DFT results

Task: estimate the r2SCAN meta-GGA result for a self-trapped hole in alpha-quartz GeO2 (P3121).
Answer: trapping energy 0.81 eV, level above valence band 2.12 eV, distortion energy 1.31 eV and hopping barrier 0.22 eV